We ran DFT-r2SCAN on a monoclinic Mn$_4$CuO$_8$(100) slab (C2/m) (3.8 Å film) and found that its calculated bandgap energy is 0.0 eV.
We ran BLYP on tetragonal NbCo$_2$Al$_3$ (P4/mmm) and found that its density of states within about 0.4 eV of the Fermi energy is 0.548 states/eV per atom.
We ran DFT-PBEsol on Al4AsPSb2 (P2/m) and found that its density of states within about 0.4 eV of the Fermi energy is 0.351 states/eV per atom and its excess enthalpy over a mechanical mixture of R-3m Al$_2$AsSb and R-3m Al$_2$PSb is 4.103 meV per atom.
When V$_{Co}^{0}$ in tetragonal CoAl$_3$ (P4$_2$/mnm) (32-atom cell) is calculated with DFT-HSE06, the density of states within about 0.4 eV of the Fermi energy is 0.206 states/eV per atom.